compound, symmetry, system, functional, mean separation of the defect's nitrogen atom from 3 neighbouring molybdenum atoms [Å], mean separation of the defect's fluorine atom from 2 neighbouring molybdenum atoms [Å], net μ_spin [μ_B]
molybdenite (molybdenum disulfide), "P6₃/mmc, #194", "pair made of N substituting for S and F substituting for S (N_S–F_S), 2H polytype, at the measured lattice, charge -1, Cs symmetry", r²SCAN, 1.975, 2.190, 1